{"compound": "monoclinic NbS8Ta2Ti", "space_group": "P2/m", "system": "under +5.4% shear between [100] and [001]", "method": "HSE06+D3(BJ)", "density of states within about 0.4 eV of the Fermi level [states/eV per atom]": 0.348, "energy relative to the unstrained cell [meV/atom]": 5.223, "shear stress [GPa]": 1.734}
{"compound": "ZnMnF6", "space_group": "P312", "method": "PBEsol", "bulk modulus [GPa]": 70}